[r²SCAN with semicore states] glassy InGaZnO₄, Zn atom (bonded to 4 O at 1.93 to 2.06 Å), defect-free, quenched sample 8 (remark: such values missed their lab check; a learned potential made the glass; the sign means little, as η is near 1): ⁶⁷Zn quadrupolar coupling constant C_Q = 26.7 MHz